According to r2SCAN ΔSCF on r2SCAN+rVV10 geometries, an N atom (in C12H31AlN3; bonded to 2 C and Al; accepting an H bond from O) of reacted Al(NEt2)3 (turned into C12H31AlN3 (with H from the slab, on O)) on low-cristobalite SiO2 (101) facet terminated by single silanols at 4.9/nm² (at a coverage of 0.61/nm²) (remark: not checked against measurements; other products may be lower) has a core-level N 1s binding-energy shift (relative to N bonded to 2 C and Al in gaseous Al(NEt2)3) of 0.48 eV, an initial-state part of the N 1s shift (relative to N bonded to 2 C and Al in gaseous Al(NEt2)3) of 1.03 eV and a final-state (screening) part of the N 1s shift (relative to N bonded to 2 C and Al in gaseous Al(NEt2)3) of -0.55 eV.